DFT results

- aluminum antimonide, Re-for-Al substitution: r2SCAN+rVV10 Bader charge of the Re atom in charge state +2 0.12 e, Bader charge of the Re atom in charge state 0 0.01 e, Bader charge of the Re atom in charge state -1 -0.08 e
- YAl3N4 (Cm), Re-for-Al substitution, ordered compound, not a random alloy, Wyckoff site 2a, 4 × N at d_avg = 1.96 Å: r²SCAN Bader charge of the Re atom in charge state -2 0.31 e